{"compound": "ZnSnSe2", "space_group": "#186", "method": "rVV10", "elastic stiffness constant C33 [GPa]": 57.50, "elastic stiffness constant C44 [GPa]": 8.91, "ν (Hill average)": 0.332}
{"compound": "AlInCu2Te4", "space_group": "#82", "method": "PBEsol", "elastic stiffness constant C33 [GPa]": 72.77, "elastic stiffness constant C44 [GPa]": 31.12, "ν (Hill average)": 0.314, "speed of sound (longitudinal, polycrystalline) [km/s]": 3.845, "transverse elastic wave velocity in the polycrystal [km/s]": 2.001, "Debye characteristic temperature from elastic data [K]": 219.1}
{"compound": "AgZn3Ba4Ge4", "space_group": "#121", "method": "PBEsol", "elastic stiffness constant C33 [GPa]": 43.91, "elastic stiffness constant C44 [GPa]": 17.66, "ν (Hill average)": 0.243, "speed of sound (longitudinal, polycrystalline) [km/s]": 3.134, "transverse elastic wave velocity in the polycrystal [km/s]": 1.826, "Debye characteristic temperature from elastic data [K]": 204.4}
{"compound": "SrAgIn2Sn", "space_group": "I4mm", "method": "PBEsol", "elastic stiffness constant C33 [GPa]": 101.4, "elastic stiffness constant C44 [GPa]": 24.45, "polarization-averaged intraband plasma energy [eV]": 4.174, "ħω_p,ab [eV]": 4.884, "c-axis unscreened plasma energy [eV]": 2.133, "orientationally averaged ρλ figure of merit [10⁻¹⁶ Ω m²]": 27.12}
{"compound": "Y4HfRu", "space_group": "P4/mmm", "method": "PBEsol", "elastic stiffness constant C33 [GPa]": 50.81, "elastic stiffness constant C44 [GPa]": 23.03, "polarization-averaged intraband plasma energy [eV]": 3.145, "ħω_p,ab [eV]": 3.154, "c-axis unscreened plasma energy [eV]": 3.129, "orientationally averaged ρλ figure of merit [10⁻¹⁶ Ω m²]": 15.19}
{"compound": "Ni4Nb", "space_group": "#87", "method": "HSE06", "elastic stiffness constant C33 [GPa]": 289.6, "elastic stiffness constant C44 [GPa]": 111.7, "ν (Hill average)": 0.347, "speed of sound (longitudinal, polycrystalline) [km/s]": 5.892, "transverse elastic wave velocity in the polycrystal [km/s]": 2.854, "Debye characteristic temperature from elastic data [K]": 420.8}
{"compound": "Zn2RhTi3", "space_group": "#99", "method": "PBEsol", "elastic stiffness constant C33 [GPa]": 162.3, "elastic stiffness constant C44 [GPa]": 109.2, "polarization-averaged intraband plasma energy [eV]": 2.774, "ħω_p,ab [eV]": 3.256, "c-axis unscreened plasma energy [eV]": 1.371, "orientationally averaged ρλ figure of merit [10⁻¹⁶ Ω m²]": 17.04}
{"compound": "MoTaSiC3", "space_group": "#156", "method": "PBEsol", "elastic stiffness constant C33 [GPa]": 419.2, "elastic stiffness constant C44 [GPa]": 36.46, "ν (Hill average)": 0.353, "speed of sound (longitudinal, polycrystalline) [km/s]": 6.442, "transverse elastic wave velocity in the polycrystal [km/s]": 3.067, "Debye characteristic temperature from elastic data [K]": 445.8}